Simulation summary

r2SCAN+rVV10 gives an N atom (in C2H6NSi; bonded to 2 C and Si) of reacted SiH3(NMe2) (split into C2H7NSi (on Ru) and 2 × H (on Ru)) on O(2×2)/Ru(0001) surface with hcp-site O at 1/4 ML coverage (at a coverage of 0.99/nm²) (remark: other products may be lower) a distance from N to its nearest bonded C neighbour of 1.45 Å, a d_max(N–C) of 1.46 Å, a r(N-Si) of 1.68 Å and a height along the surface normal, measured from the adsorbate-free slab's topmost heavy atom of 2.3 Å.
r2SCAN+rVV10 gives an N atom (bonded to 2 C and Zr; one of 2 alike) of intact adsorbed Zr(NMe2)4 on OH-terminated m-HfO2(-111) (terminal OH: 2.3 nm⁻², bridging OH: 2.3 nm⁻²) (at a coverage of 0.76/nm²) (remark: at best metastable, as a reacted form is lower) a distance from N to its nearest bonded C neighbour of 1.44 Å, a d_max(N–C) of 1.45 Å, a r(N-Zr) of 2.07 Å and a height along the surface normal, measured from the adsorbate-free slab's topmost heavy atom of 3.1 Å.
r2SCAN+rVV10 predicts that an N atom (bonded to 2 C and Sn) of intact adsorbed Sn(NMe2)4 on OH-terminated amorphous InGaZnO4 (6.9 OH nm⁻²) (at a coverage of 0.86/nm²) (remark: one small patch, and a learned potential made the glass; the surface is metastable, as it has a lower form; at best metastable, as a reacted form is lower) has a distance from N to its nearest bonded C neighbour of 1.44 Å, a d_max(N–C) of 1.45 Å, a r(N-Sn) of 2.09 Å and a height along the surface normal, measured from the adsorbate-free slab's topmost heavy atom of 2.8 Å.
r2SCAN+rVV10 predicts that an N atom (in C12H34N4Zr; bonded to 2 C and Zr; one of 2 alike) of reacted Zr(NEtMe)4 (turned into C12H34N4Zr (with H2 from the slab, on O)) on α-cristobalite SiO2(101) with 4.9 single silanols per nm² (coverage 0.61 per nm²) (remark: other products may be lower) has a distance from N to its nearest bonded C neighbour of 1.45 Å, a d_max(N–C) of 1.46 Å, a r(N-Zr) of 2.04 Å and a height along the surface normal, measured from the adsorbate-free slab's topmost heavy atom of 2.7 Å.